With HSE, we obtain for InSiSe3 (C2/m, monoclinic) a calculated bandgap energy of 1.82 eV. Calculations on GeSiBr (P63/mmc, hexagonal) with HSE yield a calculated bandgap energy of 1.38 eV. With HSE, we obtain for Sr7Pb2Be6Ti8O31 (C2, monoclinic) a calculated bandgap energy of 3.26 eV. Calculations on BiScS3 (Pnma) with HSE yield a calculated bandgap energy of 2.21 eV. Calculations on Cs2TlCuSnTe4 (P212121, orthorhombic) with HSE yield a calculated bandgap energy of 1.46 eV. With HSE, we obtain for UNbO5 (Pbcm) a calculated bandgap energy of 3.14 eV. Calculations on Ni2Si (Pnma) with r²SCAN yield a calculated bandgap energy of 0.00 eV. Measurements on Ni2Si (Pnma) find a band gap of 0 eV (metallic, no gap). With HSE, we obtain for ordered MgTe0.5S0.5 (P63/mmc, hexagonal) a calculated bandgap energy of 1.40 eV. With r²SCAN, we obtain for ReTcB4 (Pmmn, orthorhombic) a calculated bandgap energy of 0.00 eV. With r²SCAN+U, we obtain for FeSb(P2O7)2 (Pna21) a calculated bandgap energy of 3.05 eV. With GGA-PBEsol, we obtain for Pa2CdC (P63/mmc) a calculated bandgap energy of 0.00 eV. With r²SCAN, we obtain for Ni3BeZn2 (P4/mmm, tetragonal) a calculated bandgap energy of 0.00 eV. Calculations on ullmannite-type IrSbSe (P213, cubic) with r²SCAN yield a calculated bandgap energy of 1.47 eV. Calculations on KYCd2Te4 (P-3m1, trigonal) with DD-r²SCANH with spin-orbit coupling yield a calculated bandgap energy of 2.09 eV. With PBE0, we obtain for La2MgO4 (Cmce, orthorhombic) a calculated bandgap energy of 5.57 eV. Calculations on ordered In0.5Ga0.5Te (Cm, monoclinic) with HSE06+D3 yield a calculated bandgap energy of 1.34 eV.